DFT results

crystal	symmetry	theory	mean distance from V to its 6 nearest neighbours [Å]
NbV3O10	P1	r2SCAN	1.937